Calculated properties

With r2SCAN, we obtain for Ti2AlN on CdZnTe2(001) an interfacial energy per unit area (γ_int) of -0.49 J/m^2.

With r2SCAN, we obtain for TiPt3 on Ge(110) an interfacial energy per unit area (γ_int) of 0.49 J/m^2.

Calculations on the interface between NiSi2 and InAs(100) with r2SCAN yield an interfacial energy per unit area (γ_int) of 0.99 J/m^2.

With r2SCAN, we obtain for the interface between Ni2B and GaN(000-1) an interfacial energy per unit area (γ_int) of 2.00 J/m^2.

With r2SCAN, we obtain for the interface between ScP and α-Ga2O3(0001) an interfacial energy per unit area (γ_int) of -2.10 J/m^2.

Calculations on the interface between Nb and GaN(0001) with r2SCAN yield an interfacial energy per unit area (γ_int) of -0.25 J/m^2.

Calculations on the interface between GdSi2 and Si(110), with segregated Pt with r2SCAN yield an interfacial energy per unit area (γ_int) of 0.17 J/m^2.

Calculations on RuAl on α-Ga2O3(0001) with r2SCAN yield an interfacial energy per unit area (γ_int) of 0.25 J/m^2.